Computed values

Formula & Space group & Case & Functional & Remark & Result \\
\hline
Te2Se & P1 & - & DFT (LDA) & - & atomic volume 28 Å3/atom \\
tetragonal HgCd₂Te₃ & I4̄m2 & (100) surface, 4.7-Å-thick slab & DFT-PBE & - & CBM depth below vacuum 3.8 eV \\
orthorhombic Pt₂GeSi & Pmn2₁ & (100) surface, 3.6-Å-thick slab & DFT-PBEsol & - & work function Φ 4.9 eV \\
In2BrI & Amm2 & - & DFT (LDA) & - & computed E_gap 0.8 eV \\
monoclinic NbTi₂Zr₂N₅ & C2/m & (100) surface, 18.2-Å-thick slab & PET-MAD-S 1.6 (machine-learned potential) & - & surface energy γ 2.8 J m-2 \\
hexagonal In₂Ca & P6₃/mmc & Ga dopant on an In site, 25% Ga-doped, under -2.4% (0001) epitaxial strain & WC & - & mean density of states in a window of roughly ±0.4 eV centred on EF 0.179 states/eV per atom \\
MgZnSe2 & P3m1 & neutral Se-on-Zn antisite, 36-atom cell & DFT-PBE & - & average outward breathing displacement of the defect's nearest neighbours 0.212 Å; maximum atomic displacement in the host lattice 0.250 Å \\
tetragonal TiHfN₂ & P4/nmm & - & DFT-PBE & - & computed E_gap 0.0 eV \\
monoclinic Ta₂ScLuO₈ & C2 & neutral Ta vacancy (site 2 of 2), 24-site supercell & DFT-r2SCAN & - & computed widest DOS gap near the Fermi level EF 2.766 eV; computed highest occupied to lowest unoccupied eigenvalue gap 0.159 eV \\
monoclinic AuAgK₄Sb₂ & C2/m & - & DFT-PBEsol & - & a-axis lattice constant 8.050 Å; cell parameter along the b axis 10.43 Å; length of lattice vector c 6.266 Å; density 4.449 g/cm^3; mean nearest-neighbour distance 3.098 Å; lattice angle β of the conventional cell 90.56 ° \\
TaTi3Si4 & Pmmm & - & DFT-PBE & - & mean density of states in a window of roughly ±0.4 eV centred on EF 0.609 states/eV per atom \\
orthorhombic CdPbSe₂ & Pmn2₁ & (100) surface, 8.1-Å-thick slab & DFT-PBEsol & - & CBM depth below vacuum 4.0 eV \\
Hf2GaSb3 & P-4m2 & neutral Hf vacancy, 24-atom cell & DFT-PBE & - & mean density of states in a window of roughly ±0.4 eV centred on EF 0.430 states/eV per atom \\
monoclinic V₃Al₃N₈ & Pm & neutral N vacancy (site 8 of 8), 28-site supercell & DFT-PBEsol & - & net μ_spin per cell 1 Bohr magnetons; maximum atom-resolved spin moment 0.316 Bohr magnetons \\
rock-salt scandium monosulphide & - & (110) surface, 9.1-Å-thick slab & r2SCAN+rVV10 & - & mean density of states in a window of roughly ±0.2 eV centred on EF 0.697 states/eV per atom \\
L12 Rh₃Th & - & - & r2SCAN+D3(BJ) & - & mean density of states in a window of roughly ±0.4 eV centred on EF 0.873 states/eV per atom \\
α-cobalt metal & P6₃/mmc & substitutional Au, 1 out of 36 & MACE-MPA-0 (machine-learned potential) & - & substitution energy 1.0 eV \\
NaLiVBiO6 & R3 & - & PET-MAD-S 1.6 (machine-learned potential) & - & θD from elastic constants 369.6 K \\
Zr6Co4GeSi5 & Cm & neutral O interstitial, 48-atom cell & DFT-r2SCAN & - & mean density of states in a window of roughly ±0.4 eV centred on EF 0.652 states/eV per atom \\
rhombohedral AlInMgO₄ & R3m & (112̄0) surface, 6.6-Å-thick slab & PBE0 & - & computed E_gap 4.0 eV \\
orthorhombic Mo₅Ti₂ & Fmmm & Ta dopant on a Mo site (next to 6 Mo and 2 Ti), 10% Ta doping & DFT-PBEsol & - & a-axis lattice constant 3.141 Å; cell parameter along the b axis 4.511 Å; length of lattice vector c 30.74 Å; ⟨dNN⟩ (dopant site, 8-fold coordination) 2.771 Å; ΔV_atom/V_atom 1.243 % \\
AlCl3 & - & neutral Cl vacancy in a sheet, 32-atom cell & DFT-PBEsol & - & ionization potential (IP) 4.9 eV \\
trigonal In₃Ag₂ & P3̄m1 & - & MACE-MPA-0 (machine-learned potential) & without LO-TO splitting & highest Γ-point phonon frequency 129 cm⁻¹ \\
monoclinic Zn₂MgSi₃N₆ & Cm & - & rev-vdW-DF2 & doubtful: it includes the strain energy of another functional's geometry & enthalpy of formation -0.7 eV atom⁻¹ \\